Formula & Theory & Result \\
\hline
Nd₂O₃(01-11) on a trigonal SiO₂(10-10) substrate & r2SCAN+rVV10 & shortest distance across 1.58 Å \\
Pd(100) on a Cu₂CdGeTe₄(001) substrate & r2SCAN+rVV10 & shortest distance across 2.54 Å; interface dipole 0.503 eV \\
Al(111) on a CaMg₂Sb₂(0001) substrate & r2SCAN+rVV10 & shortest distance across 2.78 Å; interface dipole 0.570 eV \\
Fm-3m Cu(111) on Cmc21 Al4CO4(110) & r2SCAN+rVV10 & shortest distance across 1.92 Å; interface dipole -0.0106 eV \\
MoP(0001) on an InPO₄(112) substrate, lattice match 2 & r2SCAN+rVV10 & shortest distance across 2.09 Å; interface dipole -1.69 eV \\
Fm-3m Al(100) on Fd-3m ZnGa2O4(110) & r2SCAN+rVV10 & shortest distance across 1.80 Å; interface dipole 0.0840 eV \\
MnSb(10-10) on a ZnSiAs₂(101) substrate & r2SCAN+rVV10 & shortest distance across 2.50 Å; interface dipole 0.276 eV \\
PdTe₂(0001) on a cubic C(110) substrate, lattice match 2 & r2SCAN+rVV10 & shortest distance across 2.25 Å \\